| Formula | Case | Method | Effective coordination number of Fe | Mean bond distance of Fe to its bonded neighbours [Å] | Effective coordination number of Hf | Mean bond distance of Hf to its bonded neighbours [Å] | Effective coordination number of O | Mean bond distance of O to its bonded neighbours [Å] |
|---|---|---|---|---|---|---|---|---|
| Fe-doped antipolar orthorhombic Pbca HfO₂ with 6.25% Fe on the cation sites and 1.56% charge-compensating O vacancies on the O sites | σ = 0, single SQS configuration, Hf₃₀Fe₂O₆₃ | r2SCAN+rVV10 | 5.7 | 2.063 | 6.8 | 2.129 | 3.4 | 2.124 |